DFT results

- Cu₂MnZrTe₄ [Fmm2, no. 42]: DFT-HSE06 heat of formation -0.54 eV atom⁻¹
- ScGeSe3 [R-3]: PET-OMAD-S+D3(BJ) (machine-learned potential) heat of formation -0.95 eV atom⁻¹
- Pt₅Zn₃ [R3̄m, no. 166]: MS0 heat of formation -0.41 eV atom⁻¹
- Sc₂InC [R3m, no. 160]: r²SCAN+rVV10 heat of formation -0.70 eV atom⁻¹
- Mn₄CN [Fdd2, no. 43]: DFT (LDA) (remark: doubtful: it includes the strain energy of another functional's geometry) heat of formation -0.16 eV atom⁻¹
- Ta₃TiMo₂ [P4/mmm, no. 123]: MACE-MPA-0 (machine-learned potential) heat of formation -0.11 eV atom⁻¹
- NaSr2AcTe3Se [Pm]: MACE-MPA-0 (machine-learned potential) heat of formation -1.65 eV atom⁻¹
- AuPd2Sn [I-4m2]: mBEEF (remark: doubtful: it includes the strain energy of another functional's geometry) heat of formation -0.39 eV atom⁻¹
- ordered ZnSe₀.₅Te₀.₅ [P4/mmm, no. 123]: DFT (LDA) heat of formation -0.24 eV atom⁻¹
- ordered GaP₀.₈As₀.₂ [I4̄m2, no. 119]: DFT-PBEsol heat of formation -0.39 eV atom⁻¹
- NiAu₃ [I4/mmm, no. 139]: WC heat of formation 0.09 eV atom⁻¹
- AgHg₂GaTe₄ [I4̄2m, no. 121]: SG4 heat of formation -0.15 eV atom⁻¹
- BaPd₂ [P6/mmm, no. 191]: MS-B86bl heat of formation -0.42 eV atom⁻¹
- ordered Ga₀.₄Al₀.₆P₀.₆As₀.₄ [R3m, no. 160]: optB88-vdW (remark: doubtful: it includes the strain energy of another functional's geometry) heat of formation -0.56 eV atom⁻¹
- ordered Ag₅Si₀.₅Ge₀.₅ [Imm2, no. 44]: DFT-r2SCAN heat of formation 0.12 eV atom⁻¹
- Ti2TaB6 [P6/mmm]: r²SCAN-L heat of formation -0.93 eV atom⁻¹